DFT results

| Compound | Symmetry | Theory | Result |
|---|---|---|---|
| rhombohedral ordered MgS<sub>0.25</sub>Te<sub>0.75</sub> | R3m | PBEsol | mass density 3.494 g/cm^3; mean nearest-neighbor separation 2.652 angstrom; lattice parameter a 4.403 angstrom; unit cell dimension c 43.48 angstrom; mean distance d<sub>avg</sub> of the 4 nearest atoms from the Mg site 2.709 angstrom |
| B3N2Sb | Fmm2 | rev-vdW-DF2 | volume 14 Å^3/atom |
| Zr2FeIr2CoGa2 | P-4m2 | HSE06 | bulk elastic modulus 195 GPa |
| triclinic C<sub>4</sub>H<sub>5</sub>N<sub>3</sub>Se | P-1 | r²SCAN+D3(BJ) | calculated band gap E<sub>g</sub> 3.7 eV |